formula  symmetry  system  theory  result  expt.
monoclinic CSn2N4  Pm, #6  -  DFT (PBEsol)  cell volume per atom 12.6 Å³/atom  -
cubic Te  Pm-3m, #221  -  DFT-LDA  a-axis lattice constant 3.131 Å; ρ_calc 6.903 g/cm³; mean nearest-neighbour distance 3.131 Å; shortest bond length from Te to its first coordination sphere 3.131 Å; distance from tellurium to the furthest atom in its first coordination sphere 3.131 Å  Te (hexagonal chains, P3121): density = 6.25 g/cm³ (298 K)
orthorhombic ZrP2S6  Fdd2, #43  (100) plane strained biaxially by +2.4%, remaining dimensions unchanged  DFT (PBEsol)  hole effective mass (harmonic mean over directions) 1.462 m_e; strain energy per atom 3.873 meV per atom; direction-averaged in-plane stress σip (positive for tension) 1.007 GPa  -
NaCl-type SnAs  -  -  SCAN  cell volume per atom 23.7 Å³/atom  -
monoclinic Ge3Si3N8  Cc, #9  +1.5% shear deformation between [010] and [001]  DFT (PBEsol)  strain energy per atom 0.787 meV per atom; stress in shear 1.459 GPa  -
monoclinic Ga4B3P7  Cm, #8  uniaxial strain ε = +1.5% along [001]  GLLB-SC  theoretical Eg^dir 1.246 eV  -
rhombohedral ScGaN2  R-3m, #166  (0001) plane strained biaxially by -1%  DFT (PBE)  cell volume per atom 10.5 Å³/atom  -
CaCu5-type LaCu5  -  -  DFT (PBEsol)  ρ_calc 8.319 g/cm³; mean nearest-neighbour distance 2.575 Å; a-axis lattice constant 5.103 Å; c-axis lattice parameter 4.041 Å; average distance from the La site to its 18 nearest neighbors 3.152 Å  a = 5.186, c = 4.11 Å (D2d)